First-principles data

Formula & Case & Method & Remark & Impurity segregation energy at the most favourable site with respect to a substitutional lattice site in bulk MoSi2 (negative = exothermic) [eV] \\
\hline
Si_Mo at the (103)[010] symmetric tilt grain boundary in C11b MoSi2 & 0.99 nm² per antisite atom & r²SCAN & not checked against measurements & -1.28 \\